formula; symmetry; theory; energy of mixing ΔE_mix (reference states: BP and BAs, both in space group P63mc) [meV per atom]
B₄As₃P; P6₃mc, hexagonal; HSE06 hybrid DFT; 6.083